First-principles data

We ran PBEsol on the (001) surface of PtAu8 (I4/mmm) (4.1 Å film) and found that its surface energy is 1.35 J/m².
We ran HSEsol on the (010) surface of Ge3SSeTe (Cm) (9.9 Å film) and found that its ionization potential is 5.04 eV.